Calculated properties

[HSE06 hybrid DFT] Co4NiSi5 (cobalt nickel silicide) in P4/m (remark: doubtful): ΔHf = -0.2 eV atom⁻¹
[MACE-MPA-0 (machine-learned potential)] Pb5SSe2Te2 in R-3m, R-3m order with 43% unlike pairs: ΔHf = -0.5 eV atom⁻¹
[r2SCAN meta-GGA] Li6AsSb in P-6m2: ΔHf = -0.8 eV atom⁻¹
[DFT (PBEsol)] AgCd2AlSe4 (silver cadmium aluminum selenide) in P1, P1 order with 58% unlike pairs: ΔHf = -0.5 eV atom⁻¹
[DFT-LDA] VInO3 in P63/mmc (remark: doubtful: it includes the strain energy of another functional's geometry): ΔHf = -1.8 eV atom⁻¹
[RPA@r2SCAN] Hg2TlAlCl4 (mercury thallium aluminum chloride) in Cm (remark: doubtful: it includes the strain energy of another functional's geometry): ΔHf = -1.2 eV atom⁻¹
[r2SCAN meta-GGA] CdPbAs2 in Amm2: ΔHf = 0.0 eV atom⁻¹
[PET-OMat-S+D3(BJ) (machine-learned potential)] Cs2SeCl2Br4 in I4/mmm: ΔHf = -1.3 eV atom⁻¹
[DFT (PBEsol)] intermetallic MnFe2 in Cmcm: ΔHf = -0.1 eV atom⁻¹
[TM] HfZr5S6 in P-62m: ΔHf = -1.5 eV atom⁻¹
[DFT-LDA] intermetallic V2Al in Cmcm: ΔHf = -0.1 eV atom⁻¹
[DFT-LDA] Y3Au2Ag3 in P-62m (remark: doubtful: it includes the strain energy of another functional's geometry): ΔHf = -0.6 eV atom⁻¹